Computed values

When CdCuAs in No. 109 is calculated with PET-OMat-S (machine-learned potential), the volume is 19 Å³/atom.

When KLaBr4 in No. 123 is calculated with BEEF-vdW, the volume is 36 Å³/atom.

We ran DFT-r2SCAN on enargite-type Cu3PSe4 and found that its distance from copper to the furthest atom in its first coordination sphere is 2.435 Å.

We ran DFT-HSE06 on Sr2CdAl7 in P-4m2 and found that its calculated band gap Eg is 0.0 eV.

We ran DFT-r2SCAN on NaScAg2Cl6 in No. 146 (at 6 GPa) (remark: doubtful) and found that its orientationally averaged effective hole mass (harmonic average) is 4.942 m₀.

When ordered In0.875Ga0.125Se0.625S0.375 in No. 156 is calculated with HSE06+D3, the a-axis length is 3.931 Å, the c-axis lattice parameter is 33.82 Å, the D_calc is 5.005 g/cm3, the average nearest-neighbor distance is 2.573 Å, the shortest Se–neighbor distance in the first coordination shell is 2.616 Å and the distance from selenium to the furthest atom in its first coordination sphere is 2.618 Å.

When Y2WO6 in No. 12 is calculated with DFT-PBEsol, the formation energy is -3.1 eV per atom. In the lab, Y2WO6 (P2/c) shows a formation enthalpy of -2929 kJ/mol.

When Ag8Li in No. 164 (uniaxial strain ε = -2.25% along [0001]) is calculated with DFT-PBEsol, the DOS within ~0.2 eV of EF is 0.271 states/eV per atom and the σ (uniaxial, tension positive) is -3.019 GPa.

We ran DFT-r2SCAN on UAg2Si2 in No. 129 and found that its magnetic moment is 0.6 μB/atom.

When AlSr2NbO6 in I4/mmm (P4/mmm order with 100% unlike pairs) is calculated with HSE06@PBE, the calculated band gap Eg is 5.0 eV.

We ran DFT-PBEsol on Ti2CrPt9 in P4/mmm (-3% biaxial strain in the (110) plane) and found that its DOS within ~0.4 eV of EF is 0.675 states/eV per atom, its spin polarization near the Fermi level is 45.26 %, its largest atomic spin magnetic moment is 2.961 Bohr magnetons, its strain energy is 40.43 meV/atom and its average in-plane stress (σxx + σyy)/2 (tensile > 0) is -14.62 GPa.

When YO in Fm-3m is calculated with DFT-PBEsol, the elastic modulus C44 is 65.25 GPa, the Poisson's ratio (Voigt–Reuss–Hill average) is 0.259, the longitudinal sound speed in the polycrystalline material is 6.544 km/s, the S-wave velocity of the polycrystalline material is 3.734 km/s and the Debye temperature from elastic constants is 519.5 K.

When HfZrSnS3Se3 in No. 8 is calculated with rev-vdW-DF2 (remark: doubtful), the k at 589 nm is 1.710.

When Li6PS5Cl in No. 216 is calculated with LAK, the volume is 21 Å³/atom.

When TaSe5 in No. 63 (at 3 GPa) is calculated with rVV10, the volume is 24 Å³/atom.

We ran SCAN+rVV10 on BaSr2Lu2O6 in I4/mmm (on the lattice of BaSr2Sc2O6) and found that its orientationally averaged effective hole mass (harmonic average) is 2.075 m₀.

We ran DFT-PBEsol on chalcopyrite-type CuPN2 (under biaxial strain of -0.8% in the (100) plane) (remark: doubtful) and found that its orientationally averaged effective hole mass (harmonic average) is 1.744 m₀.

We ran rev-vdW-DF2 on Ta3AsS6 in No. 11 and found that its volume is 19 Å³/atom.

When Y3Fe2B2N3 in No. 139 (spin polarization neglected) is calculated with DFT-HSE06, the calculated band gap Eg is 0.0 eV.

We ran DFT (LDA) on Co6N in No. 162 (moments aligned ferromagnetically) and found that its DOS within ~0.2 eV of EF is 1.196 states/eV per atom, its spin polarization near the Fermi level is -49.49 % and its largest atomic spin magnetic moment is 1.309 Bohr magnetons.

We ran DFT-PBEsol on monoclinic Cu2SiS3 in No. 9 (at 10 GPa) and found that its volume is 16 Å³/atom.

We ran DFT-PBEsol on Co2ZrSi2 in No. 139 (ε = -3% along [100], all other strain components zero) and found that its DOS within ~0.2 eV of EF is 0.464 states/eV per atom, its strain energy is 12.73 meV/atom and its σ (uniaxial, tension positive) is -10.60 GPa.

When AuSbTe2 in Cmmm is calculated with DFT-r2SCAN, the lowest zone-center optical phonon frequency (negative if imaginary) is 54.06 cm⁻¹.

We ran SG4 on Ti4Nb5 in No. 164 and found that its volume is 17 Å³/atom.

When C20H28Se4 in No. 2 (in the unit cell of C20H28S4) is calculated with DFT (LDA), the calculated band gap Eg is 0.9 eV.

When Rb2NaCoH6 in P-3m1 (+2.4% shear strain between [0001] and [1-100]) is calculated with DFT-HSE06, the calculated minimum vertical band gap is 4.181 eV, the optical transition energy (median) is 8.261 eV, the strain energy is 0.146 meV/atom and the shear stress is 0.113 GPa.

When TaPd6Al in No. 123 (ε = +2% along [001], all other strain components zero) is calculated with DFT-r2SCAN, the calculated band gap Eg is 0.0 eV.

When In2AlN2As in No. 156 is calculated with DFT-r2SCAN, the volume is 17 Å³/atom.

We ran SCAN on PbHgSe2 in No. 164 (remark: doubtful: it includes the strain energy of another functional's geometry) and found that its formation energy is -0.2 eV per atom.

We ran DFT (LDA) on ScAsTe in No. 129 and found that its formation energy is -1.1 eV per atom.

When ordered K0.5Na0.5AlGe in No. 99 (at 6 GPa) is calculated with DFT-PBEsol, the lowest zone-center optical phonon frequency (negative if imaginary) is 76.62 cm⁻¹.

When TlLi2BiCl6 in R-3 (at 0.5 GPa) is calculated with DFT-r2SCAN, the conduction-band effective mass is 0.83 m₀.